DFT results

cubic zirconium carbide (ZrC) (Fm-3m), solute Nb atoms, chemical-potential range limited by precipitation of the pure elements or by vacancies forming spontaneously, without other compounds as competing phases | optB86b-vdW on r2SCAN geometries (remark: the same calculation in r2SCAN missed its lab check; this route is in doubt) | equilibrium activation energy for diffusion by the Zr vacancy mechanism, relative to its most stable site (Zr-rich limit): 12.63 eV | equilibrium E$_a$ for Zr-vacancy-assisted diffusion from the ground-state site, C-rich: 11.45 eV
aqueous cleavage of the Si-C bond of SiH-CH2 at a corner of the cage Si4(CH2)6, whose other corners bear H (a cluster model of SiC) by acid hydrolysis with H3O⁺, microsolvated by 3 additional H2O, c(etchant) = 1 mol/L, dissociative path | ωB97M-V/C-PCM//B3LYP-D4 (remark: this method missed its lab check; in ωB97M-V/SMD it lies below a neighboring minimum, so is no barrier from that side; probably too high, as the hydronium must stay beside the bond) | Gibbs energy of the second transition state relative to the separated reactants (Si-C breaks, 25 °C): 161.7 kJ/mol